crystal & space group & system & method & remark & result \\
\hline
α-cristobalite SiO2(101) surface with 2.4 OSi(CH3)3 and 2.4 OH groups per nm² & - & C atom (bonded to 3 H and C; one of 3 alike) of intact adsorbed AlEt3, surface coverage 0.61 nm⁻² & HSE06 ΔSCF on r2SCAN+rVV10 geometries & not checked against measurements; one of several forms of this termination & C 1s core-level shift (CLS) referenced to the C atom with 3 H and one C as neighbors in an isolated triethylaluminum (TEA) molecule -1.43 eV \\
Ir(111)-(2×2) with 0.25 ML of O in fcc sites & - & C atom (in C4H10Al; bonded to 3 H and C; one of 2 alike) of reacted AlEt3 (split into C4H10Al (on Ir and O) and C2H5 (on O)), surface coverage 0.98 nm⁻² & RPBE ΔSCF on r2SCAN+rVV10 geometries & not checked against measurements; other products may be lower & core-level C 1s binding-energy shift (relative to C bonded to 3 H and C in gaseous AlEt3, after adding the adsorbate-free surface's work function) -0.77 eV \\
clean m-HfO2(-111) & - & C atom (in C6H16NSi; bonded to H, N and 2 C; one of 2 alike) of reacted SiH3(NiPr2) (split into C6H16NSi (on O) and H (on Hf)), surface coverage 0.76 nm⁻² & PBEsol ΔSCF on r2SCAN+rVV10 geometries & not checked against measurements; other products may be lower & core-level C 1s binding-energy shift (relative to C bonded to H, N and 2 C in gaseous SiH3(NiPr2)) -0.33 eV \\
bare Ru(0001) & - & C atom (in C12H10Mo; bonded to H and 2 C, and to 2 Ru of the surface) of reacted Mo(C6H6)2 (split into C12H10Mo (on Ru) and 2 × H (on Ru)), coverage 0.99 per nm² & RPBE ΔSCF on r2SCAN+rVV10 geometries & not checked against measurements; other products may be lower & core-level C 1s binding-energy shift (relative to C bonded to H, 2 C and Mo in gaseous Mo(C6H6)2, after adding the adsorbate-free surface's work function) -0.26 eV \\
4H-SiC(0001) surface functionalized with one OH at each top-layer Si site & - & C atom (in C5H9N2, which has no bond to the surface; bonded to 3 H and N; one of 2 alike) of reacted 1,3-dimethylimidazol-2-ylidene (turned into C5H9N2 (with H from the slab, with no bond to the surface)), surface coverage 1.02 nm⁻² & PBEsol ΔSCF on r2SCAN+rVV10 geometries & not checked against measurements; an idealized termination; other products may be lower & core-level C 1s binding-energy shift (relative to C bonded to 3 H and N in gaseous IMe) 0.47 eV \\
non-crystalline InGaZnO4 carrying 6.9 OH per nm² of surface & - & C atom (bonded to 3 H and N; one of 8 alike) of intact adsorbed Hf(NMe2)4, surface coverage 0.86 nm⁻² & PBEsol ΔSCF on r2SCAN+rVV10 geometries & not checked against measurements; one small patch, and a learned potential made the glass; the surface is metastable, as it has a lower form & C 1s binding energy shift relative to C bonded to 3 H and one N in gas-phase TDMAH -0.46 eV \\
Si(100)-(2×1), with one H on each dimer atom & - & C atom (in C13H17HfO; bonded to H, 2 C and Hf; one of 8 alike) of the adsorbed product of the step Si-H* + Hf(MeCp)2Me(OMe) → Si-Hf(MeCp)2(OMe)* + CH4, coverage 0.85 per nm² & PBEsol ΔSCF on r2SCAN+rVV10 geometries & not checked against measurements; the product may have lower forms & core-level C 1s binding-energy shift (relative to C bonded to H, 2 C and Hf in gaseous Hf(MeCp)2Me(OMe), 1.42, 1.42 and 2.50 Å from its heavy neighbours) -0.34 eV \\
bare, unpassivated (110) RuAl & - & C atom (bonded to 2 Ru and 2 Al of the surface) of reacted CF (split into C (on Al and Ru) and F (on Al and Ru)), surface coverage 1.00 nm⁻² & r2SCAN ΔSCF on r2SCAN+rVV10 geometries & not checked against measurements; other products may be lower & C 1s binding energy shift relative to C bonded to 4 H in gas-phase CH4, with the work function of the adsorbate-free surface added -2.83 eV; C 1s BE shift due to initial-state effects, relative to C with bonds to 4 H in CH4 vapor, with the adsorbate-free surface's WF added 2.36 eV; final-state (FS) term of the C 1s CLS (ref. C bound to 4 H in CH4 gas, adsorbate-free surface WF added) -5.19 eV \\
uncovered (111) face of copper & - & C atom (bonded to 2 H and 2 C; one of 2 alike) of intact adsorbed BuSH, surface coverage 1.14 nm⁻² & PBEsol ΔSCF on r2SCAN+rVV10 geometries & not checked against measurements; the hole is probably overscreened in this small cell & core-level C 1s binding-energy shift (relative to C bonded to 2 H and 2 C in gaseous BuSH, 1.52 and 1.53 Å from its heavy neighbours, after adding the adsorbate-free surface's work function) -0.93 eV \\
uncovered (110) face of tungsten & - & C atom (in C4H9S; bonded to 2 H, C and S) of reacted BuSH (split into C4H9S (on W) and H (on W)), surface coverage 0.88 nm⁻² & PBEsol ΔSCF on r2SCAN+rVV10 geometries & not checked against measurements; other products may be lower & core-level C 1s binding-energy shift (relative to C bonded to 2 H, C and S in gaseous BuSH, after adding the adsorbate-free surface's work function) -1.45 eV \\
bare Mo(110) & - & C atom (bonded to 3 H and C) of intact adsorbed EtI, coverage 0.89 per nm² & RPBE ΔSCF on r2SCAN+rVV10 geometries & not checked against measurements; at best metastable, as a reacted form is lower & core-level C 1s binding-energy shift (relative to C bonded to 3 H and C in gaseous EtI, after adding the adsorbate-free surface's work function) -1.92 eV \\
(0001) surface of β-Si3N4 with NH2 and NH coverages of 6.0 and 6.0 nm⁻² & - & C atom (in C4H12NSi; bonded to 3 H and C; one of 3 alike) of the adsorbed product of the step N-H* + SiH2(NHtBu)2 → N-SiH2(NHtBu)* + tBuNH2, surface coverage 0.67 nm⁻² & r2SCAN ΔSCF on r2SCAN+rVV10 geometries & not checked against measurements; the product may have lower forms & core-level C 1s binding-energy shift (relative to C bonded to 3 H and C in gaseous SiH2(NHtBu)2) -0.86 eV; initial-state part of the C 1s shift (relative to C bonded to 3 H and C in gaseous SiH2(NHtBu)2) -0.20 eV; final-state (screening) part of the C 1s shift (relative to C bonded to 3 H and C in gaseous SiH2(NHtBu)2) -0.66 eV \\
amorphous Al2O3 with 7.2 OH per nm² & - & C atom (in CO2; bonded to 2 O, and to O of the surface) of reacted CO2 (turned into CHO3 (with OH from the slab, on Al)), coverage 0.90 per nm² & HSE06 ΔSCF on r2SCAN+rVV10 geometries & not checked against measurements; one small patch, and a learned potential made the glass; the surface is metastable, as it has a lower form; other products may be lower; less sure, as electrons probably drifted into a level that the hole pulls down & carbon 1s core-electron binding energy shift (ΔCEBE) from C bonded to 2 O in gaseous CO2 -2.13 eV \\
bare Pnma-NiSi(010) (shortest cell edge along b) & - & C atom (in C4F6, which has no bond to the surface; bonded to 2 F and 2 C; one of 2 alike) of reacted octafluorocyclobutane (split into C4F6 (with no bond to the surface) and 2 × F (on Si)), surface coverage 0.89 nm⁻² & RPBE ΔSCF on r2SCAN+rVV10 geometries & not checked against measurements; the thin slab distorts; the surface is metastable, as it has a lower form; other products may be lower; a charge-transfer final state, so the main line may lie higher & core-level C 1s binding-energy shift (relative to C bonded to 2 F and 2 C in gaseous C4F8, after adding the adsorbate-free surface's work function) -1.95 eV \\
dimerized Ge(100) (2×1) with a monolayer of H, one on each dimer atom & - & C atom (in C9H24HfN3; bonded to 3 H and C; one of 3 alike) of the adsorbed product of the step Ge-H* + Hf(NEtMe)4 → Ge-Hf(NEtMe)3* + HNEtMe, surface coverage 0.78 nm⁻² & r2SCAN ΔSCF on r2SCAN+rVV10 geometries & not checked against measurements; the product may have lower forms & shift in C 1s binding energy from that of C bonded to 3 H and another C in tetrakis(ethylmethylamino)hafnium vapour -0.15 eV; initial-state part of the C 1s shift (relative to C bonded to 3 H and C in gaseous Hf(NEtMe)4) 0.83 eV; final-state (screening) part of the C 1s shift (relative to C bonded to 3 H and C in gaseous Hf(NEtMe)4) -0.98 eV \\
C & Fd-3m & As on C's site next to interstitial H, charge 0, atom: C with 3 C at 1.49 to 1.55 Å and 1 As at 1.79 Å, 1.8 Å from the defect & PBEsol ΔSCF on r2SCAN geometries & such values missed their lab check & C 1s core-level shift relative to the perfect crystal -0.99 eV \\
nitrided SiO2 on the (0001) and (000-1) faces of 4H-SiC & - & C atom (bonded to 1 H at 1.10 Å and 3 Si at 1.92 to 1.96 Å; bonded to the added H; 3.9 Å into the 4H-SiC from the interface at the Si face (0001) of 4H-SiC) at interstitial H (charge +1; 4.5 Å into the 4H-SiC from the interface at the Si face (0001) of 4H-SiC) in a stack & PBEsol ΔSCF on HSE06 geometries & atoms' shifts narrowly missed their lab check; one small model of the interface & E_B(C 1s) − ⟨E_B⟩(C 1s inside defect-free 4H-SiC) 1.41 eV; initial-state contribution to the C 1s core-level shift relative to the mean line position inside defect-free 4H-SiC 1.41 eV; final-state (FS) part of the carbon 1s photoemission line shift from the interior average of the 4H-SiC in the absence of the defect 0.00 eV \\
O-terminated TiN(111) (1 ML of O on the sites of the next N layer, with H on one third of the O atoms) & - & C atom (bonded to 2 H, C and Ga; one of 3 alike) of intact adsorbed GaEt3, surface coverage 1.08 nm⁻² & PBEsol ΔSCF on r2SCAN+rVV10 geometries & not checked against measurements; an idealized termination; the hole is probably overscreened in this small cell & core-level C 1s binding-energy shift (relative to C bonded to 2 H, C and Ga in gaseous GaEt3, after adding the adsorbate-free surface's work function) -1.87 eV \\